RPBE//r2SCAN+rVV10 predicts that the removal of one surface atom as GeBr2(g) on Ge(110), with one H on each top Ge atom, after replacing 8.8 H per nm² by Br (1.36 nm² cell) (remark: not checked against measurements; a rebuilt layer, which a real surface needn't reach; an upper bound) has an energy of removal at the most favourable site found, using surface ligands where any are needed of 0.55 eV.